Simulation summary

LDA run on HfWC2 (R-3m, rhombohedral) (remark: without LO-TO splitting) finished: top optical phonon = 716 cm-1